NaYMgTeSe$_{2}$ in #160 was studied in DFT-r2SCAN, where its volume equals 27.9 Å³ per atom.
Within DFT-r2SCAN, Pd$_{3}$SnO$_{8}$ in #10 is found to have a volume of 12.2 Å³ per atom.
Within perturbation theory (r²SCAN), SnGeSeS in #11 is found to have an electronic permittivity, as AMSET was given it of 12.8.
Within r²SCAN+rVV10, the (10$\bar{1}$0) surface plane of LiPbAt$_{3}$ in #156 (remark: perhaps lowered by a distortion) is found to have a surface energy of 0.25 J/m².
Within DFT-r2SCAN, AlVO4 in C2/m is found to have a bulk modulus of 175 GPa.
As$_{2}$S$_{3}$ (arsenic trisulfide) in #173 was studied in rev-vdW-DF2, where its formation energy equals -0.14 eV per atom. In the lab, As2S3 (phase not stated) shows a formation enthalpy of -20 kcal/mol (298 K).
Ca$_{9}$Pd in #148 was studied in DFT-r2SCAN, where its density equals 1.94 g/cm³, its energy above competing phases equals 8 meV/atom, its cohesive energy equals 2.45 eV/atom and its states at Fermi level equals 1.01 per eV per atom.
NaTlO$_{2}$ in #166 was studied in DFT-r2SCAN, where its density equals 8.02 g/cm³, its energy above competing phases equals -151 meV/atom and its cohesive energy equals 3.42 eV/atom.
ZnGa$_{2}$HfN$_{4}$ in #31 (temperature: 300) was studied in Boltzmann equation in PET-MAD, on a structure that the potential relaxed and DFT didn't, where its share of the lattice thermal conductivity that is tunnelling between modes at 300 K by the Boltzmann equation in a learned potential equals 0.38 %, its share of the heat-carrying phonons' scattering that is by four-phonon collisions at 300 K by the Boltzmann equation in a learned potential equals 3.3 %, its free path beyond which half of the heat is carried at 300 K by the Boltzmann equation in a learned potential equals 256.4 nm, its lattice thermal conductivity along a at 300 K by the Boltzmann equation in a learned potential equals 44.72 W/(m K), its lattice thermal conductivity along b at 300 K by the Boltzmann equation in a learned potential equals 39.43 W/(m K) and its lattice thermal conductivity along c at 300 K by the Boltzmann equation in a learned potential equals 39.39 W/(m K).
Within r²SCAN+rVV10, the (1$\bar{2}$0) surface plane of CaGe$_{4}$Se$_{5}$ in #1 is found to have a surface energy of 0.37 J/m².
Zr$_{3}$Os$_{4}$Al in #166 was studied in DFT-r2SCAN, where its volume equals 16.6 Å³ per atom.
Within DFT-r2SCAN, WMoSe$_{3}$S in #156 is found to have an electronic permittivity by r2SCAN of 12.43.
Within DFT-r2SCAN, CaYC$_{4}$ in #141 is found to have a formation energy of -0.25 eV per atom.
Nb$_{3}$O in #167 was studied in DFT-r2SCAN, where its volume equals 14.9 Å³ per atom.
Ga$_{8}$Bi$_{3}$Sb$_{5}$ in #1 was studied in r²SCAN+rVV10, where its bulk modulus equals 51 GPa.
Within r²SCAN+rVV10, the (10$\bar{1}$4) surface plane of Ba$_{2}$SbI in #166 is found to have a surface energy of 0.38 J/m².